We ran transition-state theory on r2SCAN+rVV10 on the reaction Hf(NMe2)4 → Hf(NMe2)3* + NMe2* (Hf(NMe2)4 = tetrakis(dimethylamido)hafnium) at a full inhibitor layer of hexanethiol (bound by HexSH → C6H13S* + ½ H2; 5.7 per nm²) on bare Ru(0001) surface (1.57 nm² cell, gas at 10 Pa) (remark: not checked against measurements; from a constrained structure, not a true saddle; the inhibitors move aside, over an unknown barrier; with estimated vibrations) and found that its log10(A / s⁻¹) for the reaction from the adsorbed state at 250 °C is 8.6 and its log10 k_fwd (k_fwd in s⁻¹, adsorbed reactant) at 250 °C is -69.0.

We ran HSE06 on As on N's site next to a vacancy of Ga in wurtzite GaN (P63mc) (in its lowest form at each charge) (remark: not checked against measurements) and found that its (3-/2-) level relative to the valence band maximum is 3.08 eV, its pressure dependence of the (-2/-3) level above EV, d(ET − EV)/dP is 29 meV/GPa and its pressure dependence of the (-2/-3) level depth below EC, d(EC − ET)/dP is 9 meV/GPa.